First-principles data

r²SCAN-D4//ωB97X-D3(BJ) predicts that the gas-phase dissociative ionization e⁻ + SeCl(NMe2) → SeCl + NMe2⁺ (rearranged) + 2 e⁻ (remark: not checked against measurements) has a thermochemical threshold E_th(0 K) of 8.17 eV.
RPBE predicts that F diffusion along the Σ5 (310)[001] symmetric tilt grain boundary in fcc Ir (remark: the same calculation in r2SCAN missed its lab check) has a segregation energy from the Ir lattice interior, most stable bulk site as reference (negative = stable segregation) of -1.65 eV.
r²SCAN+rVV10 gives the band of the O-H stretch of weakly hydrogen-bonded OH bonded to Si (the lower in wavenumber of 2 such; 2 modes per cell) at the reacting site before the step O-H* + Mo(NMe2)4 → O-Mo(NMe2)3* + HNMe2 on α-cristobalite SiO2(101) surface with 4.9 single silanol groups per nm² (cell area 1.6 nm²) (remark: such values missed their lab check in r2SCAN+rVV10; rough for a hydrogen-bonded group) a ν_anh (Morse estimate) of 3499 cm^-1.
r²SCAN gives the Ta_Mo–V_S complex in 2H-MoS2 (2H polytype, at the measured lattice, charge -1, atom: Ta with 5 S at 2.41 to 2.43 Å and 2 Mo at 3.08 Å, part of the defect) (remark: the vacancy's electrons may be shared out unevenly) a QTAIM atomic charge of Ta in the ground state of 1.59 e.